Simulation summary

Within PBEsol, the (010) surface plane of ordered PbS₀.₅Te₀.₅ (space group C2/m) (17.6 Å thin film) is found to have an electron affinity of 3.92 eV.

Within PBE, the (010) surface plane of Al₆As₄SbP (space group Cm) (6.1 Å thin film) is found to have a mean distance to the nearest neighbour of 2.455 Å, a distance between the film's outermost nuclei of 4.529 Å and a shortest distance between two atoms of 2.424 Å.

Within HSE06@PBE, a (110) film of BaTe (about 10 Å thick) is found to have a computed smallest direct gap of 2.483 eV.

Within PBE, the (110) surface plane of PdPtFe₂ (space group Pmmm) (4.4 Å thin film) is found to have a net moment of 1.75 μB/atom.

Within PET-OMat-S (machine-learned potential), Ga₄P₃N (space group P4̄3m) is found to have a volume of 18.3 Å³/atom.

Within PBE, the (110) surface plane of AgZn₂Sr (space group P4/mmm) (12.1 Å thin film) is found to have a density of states within about 0.2 eV of the Fermi level of 0.496 states/eV per atom.

A two-dimensional structure of GaIn₅Se₅S (space group Cm) (2-layer-thick film) was studied in PBE+D3(BJ) (remark: doubtful), where its electron affinity equals 4.40 eV.

Au3AsS3 (space group R3c) was studied in HSE06@PBE, where its computed band gap equals 1.98 eV.

Within SevenNet-l3i5 (machine-learned potential), CuCo (space group P3̄m1) is found to have a volume of 11.5 Å³/atom.

The (010) surface of Zn2SSe (space group Pmc21) (6.8 Å film) was studied in SevenNet-0 (machine-learned potential), where its surface energy equals 0.31 J/m2.

A neutral missing Sc atom (5-fold site) in Y₂Sc₄O₉ (space group R3) (60-site supercell) was studied in PBE, where its net spin moment of the cell equals 1 μB and its largest spin moment on one atom equals 0.468 μB.

ordered Cd₀.₅Mg₀.₅Se (space group Pmc2₁) was studied in PET-OMat-S (machine-learned potential), where its volume equals 28.4 Å³/atom.